{"formula": "Pd at the Σ13 symmetric tilt grain boundary of fcc Cu with boundary plane (510) and tilt axis [001]", "case": "solute on the Cu site 2.2 Å away from the interface plane, boundary area of 0.98 nm² per solute atom", "xc": "r²SCAN", "remark": "this method missed its lab check", "segregation energy ΔE_seg from a bulk Cu substitutional site (negative if bound) [eV]": -0.09}